First-principles data

Calculations on neutral V_Tc in rhombohedral CsTcCl6 (R-3m) (relative to the pure elements, supercell of 32 atoms) with r²SCAN+SOC yield a formation energy E_f of 9.08 eV. Calculations on the (010) surface of Ru3Pt2Ag (Cm) (8.1 Å film) with HSE06 (remark: doubtful: it includes the strain energy of another functional's geometry) yield a specific surface energy of 2.22 J/m^2. With SevenNet-l3i5+D3(BJ) (machine-learned potential), we obtain for neutral P_Cd in triclinic BaCdP2O7 (P-1) (relative to the pure elements, supercell of 44 atoms) a formation energy E_f of 2.55 eV. With r2SCAN, we obtain for a tetragonal La3Cr2N6(101) slab (I4/mmm) (thickness t = 3.7 Å) (remark: doubtful) a net magnetization of 0.27 μB per atom.